Task: estimate the r2SCAN+rVV10 result for the cubic NbO(100)/tetragonal TeO₂(101) interface.
Answer: shortest interfacial contact distance 1.91 angstrom and dipole-induced potential shift at the interface -1.70 eV

Task: estimate the r2SCAN+rVV10 result for Pm-3m ZrRu(110) on Fm-3m Co2FeAl(110).
Answer: W_sep 4.26 J m⁻², shortest interfacial contact distance 2.60 angstrom and CPD -0.567 eV

Task: estimate the r²SCAN result for Sc4ZrO (space group C2/c) (remark: the magnetic order is undecided).
Answer: maximum on-site magnetic moment 0.15 Bohr magnetons, saturation magnetic polarisation Js 0.00 T, magnitude of the spin polarisation of the Fermi-level density of states 0.00 % and FM stabilisation energy against the most favourable competing order -4 meV per magnetic atom

Q: What does r2SCAN+rVV10 give for Fm-3m SrF2(110) on Fd-3m Ge(110), fit 2?
A: The W_sep is 0.517 J m⁻², the shortest interfacial contact distance is 2.05 angstrom and the dipole-induced potential shift at the interface is -2.99 eV.